First-principles data

Within RPBE//rev-vdW-DF2, the reaction Rh(EtCp)(chd)* + H* → Rh(chd)* + EtCpH* on Rh(100) (EtCpH: 1-ethylcyclopentadiene, chd: 1,3-cyclohexadiene) (remark: the path may rise further; only an estimate, as no saddle converged) is found to have an activation barrier from reactants adsorbed at infinite separation of 0.25 eV.
Within RPBE//rev-vdW-DF2, the reaction NH3* + O* → NH2* + OH* on Si-terminated Mo5Si3(110) (remark: the barrier may be too low, as DFT didn't follow the whole path) is found to have an activation barrier from reactants adsorbed at infinite separation of 0.91 eV.
the reaction Ir(CH2CHCHCH2)(Cp)* + H* → Ir(CH2CHCHCH2)* + CpH* on Ir(211) precovered with 5.5 H per nm² (slab cell with a surface area of 1.82 nm²) was studied in rev-vdW-DF2 (remark: this method missed its lab check on clean surfaces' barriers; the barrier may be far too high, as the path may not begin at the reactant's lowest pose; the barrier may be too low, as DFT didn't follow the whole path; a lower path may have been missed; DFT didn't follow the whole path; the saddle is mainly another motion than the bond's breaking), where its activation barrier from reactants adsorbed at infinite separation equals 2.26 eV.
the reaction Pt(CH3)2(cod)* + O* → Pt(CH3)2* + cyclo[CH(O)CH2CH2CHCHCH2CH2CH]* on Pt(111) (cod: 1,5-cyclooctadiene) was studied in RPBE//rev-vdW-DF2 (remark: only an estimate, as no saddle converged), where its activation barrier from reactants adsorbed at infinite separation equals 1.25 eV.
the reaction Ru(PhEt)(chd)* + O* → Ru(cyclo[CH2CHCHCHCHCH])(PhEt)* + OH* on Ru(10-15) precovered with 5.9 O per nm² (1.69 nm² cell, PhEt: ethylbenzene, chd: 1,3-cyclohexadiene) was studied in r2SCAN+rVV10//rev-vdW-DF2 (remark: the same calculation in rev-vdW-DF2 missed its lab check on clean surfaces' barriers; a bond is so stretched that an adsorbate may be little more than its pieces; the layer rearranges into a higher form than its reference, and a lower one may exist; the barrier may be far too high, as the path may not begin at the reactant's lowest pose; the search may have missed a lower arrangement of the layer; a lower path, on which other bonds change too, may exist; only an estimate, as no saddle converged), where its activation barrier from reactants adsorbed at infinite separation equals 1.50 eV.
Within RPBE//rev-vdW-DF2, the reaction Ni(tmeda)Cl2* + AlH(CH3)2* → Ni(tmeda)Cl* + AlH(CH3)2Cl* on Al-terminated Ni2Al3(10-11) (tmeda: tetramethylethylenediamine) (remark: a lower path, on which other bonds change too, may exist; a much lower path may exist) is found to have an activation barrier from reactants adsorbed at infinite separation of 0.99 eV.
Within optB88-vdW//rev-vdW-DF2, the reaction Ni(CH2CHCH2)(Cp)* + H* → Ni(Cp)* + CH3CHCH2* on Ni/Si-terminated NiSi(111) precovered with 2.6 H per nm² (slab cell with a surface area of 1.16 nm²) (remark: the same calculation in rev-vdW-DF2 missed its lab check on clean surfaces' barriers; the layer rearranges into a higher form than its reference, and a lower one may exist; the path may rise further; only an estimate, as no saddle converged) is found to have an activation barrier from reactants adsorbed at infinite separation of 0.58 eV.
the reaction HfF4* + SiCl3* → HfF3* + SiCl3F* on Si-terminated HfSi(210) (axes b < c < a) was studied in optB88-vdW//rev-vdW-DF2 (remark: the same calculation in rev-vdW-DF2 missed its lab check; further bonds break past the saddle; the top lies below the separated reactants or products), where its activation barrier from reactants adsorbed at infinite separation equals 1.46 eV.
the reaction RuCl4* + H* → RuCl3* + HCl* on Ru/Si-terminated CsCl-type RuSi(110) precovered with 12.3 H per nm² (slab cell with a surface area of 0.97 nm²) was studied in rev-vdW-DF2 (remark: this method missed its lab check on clean surfaces' barriers; the surface itself rearranges; the layer rearranges into a higher form than its reference, and a lower one may exist), where its activation barrier from reactants adsorbed at infinite separation equals 0.55 eV.
the conversion of Ta(CH3O)4N* + H* to Ta(CH3O)3N* + CH3OH* on the N termination of ε-TaN(10-11) was studied in r2SCAN+rVV10//rev-vdW-DF2 (remark: the same calculation in rev-vdW-DF2 missed its lab check; the saddle is only one stage's, and another may be higher; a lower path, on which other bonds change too, may exist; a much lower path may exist; DFT didn't follow the whole path), where its activation barrier from reactants adsorbed at infinite separation equals 2.06 eV.
the reaction H2O* + O* → 2 OH* on Si-terminated TaSi2(10-12) precovered with 11.8 O per nm² (slab cell with a surface area of 1.53 nm²) was studied in RPBE//rev-vdW-DF2 (remark: the surface itself rearranges; the layer rearranges into a lower form than its reference; the layer has a lower arrangement that the search missed; the barrier may be too low, as DFT didn't follow the whole path), where its activation barrier from reactants adsorbed at infinite separation equals 0.75 eV and its reverse E_a relative to isolated adsorbed products equals 2.40 eV.
Within r2SCAN+rVV10//rev-vdW-DF2, the step in which adsorbed AlH(CH3)2Cl and adsorbed NiCl react to give adsorbed Al(CH3)2Cl and adsorbed NiHCl on Al-terminated NiAl(100) (remark: the same calculation in rev-vdW-DF2 missed its lab check; a bond is so stretched that an adsorbate may be little more than its pieces; further bonds break past the saddle) is found to have an activation barrier from reactants adsorbed at infinite separation of 0.81 eV.
the reaction Mo((CH3)3CNH)((CH3)3CN)N* + H* → Mo((CH3)3CN)N* + (CH3)3CNH2* on Mo/N-terminated β-Mo2N(001) was studied in RPBE//rev-vdW-DF2 (remark: the barrier may be far too high, as the path may not begin at the reactant's lowest pose; only an estimate, as no saddle converged), where its activation barrier from reactants adsorbed at infinite separation equals 1.71 eV.
Within rev-vdW-DF2, the surface step MoI2* + H* → MoI* + HI* on the Mo/Si-terminated (110) surface of tetragonal MoSi2 (remark: this method missed its lab check; a lower path, on which other bonds change too, may exist) is found to have an activation barrier from reactants adsorbed at infinite separation of 1.99 eV.
the reaction Ti(CH3)Cl3* + AlCl2* → Ti(CH3)Cl2* + AlCl3* on Al-terminated Al3Ti(110) was studied in optB88-vdW//rev-vdW-DF2 (remark: the same calculation in rev-vdW-DF2 missed its lab check), where its activation barrier from reactants adsorbed at infinite separation equals 0.35 eV.
Within r2SCAN+rVV10//rev-vdW-DF2, Co(acac)2 + O → Co(acac) + CH3C(O)2CHC(CH3)O, all adsorbed on Co(0001) (acac: acetylacetonate) (remark: the same calculation in rev-vdW-DF2 missed its lab check; its magnetic state may differ from rev-vdW-DF2's; only an estimate, as no saddle converged) is found to have an activation barrier from reactants adsorbed at infinite separation of 2.23 eV.